Simulation summary

Within rev-vdW-DF2//r2SCAN+rVV10, an inhibitor layer of butanoic acid (bound by nPrCOOH → C4H7O2* + ½ H2) on clean (111) surface of copper (in-plane cell area 1.48 nm²) (remark: r2SCAN+rVV10 missed its lab check on layers' densities and losses) is found to have a reaction energy per added molecule (from 0 to 0.7 per nm²) of -0.63 eV, a reaction energy per added molecule (from 0.7 to 1.3 per nm²) of -0.71 eV, a reaction energy per added molecule (from 1.3 to 2 per nm²) of -0.66 eV, a reaction energy per added molecule (from 2 to 2.7 per nm²) of -0.78 eV, a reaction energy per added molecule (from 2.7 to 3.4 per nm²) of -0.76 eV and a reaction energy per added molecule (from 3.4 to 4 per nm²) of -0.70 eV.